HSE06 hybrid DFT gives neutral aluminum on the antimony site (AlSb) in Al₈P₃As₄Sb (Pm) (calculated in a cell of 64 atoms) a theoretical largest gap near EF of 1.257 eV and a theoretical highest occupied to lowest unoccupied eigenvalue gap of 1.257 eV.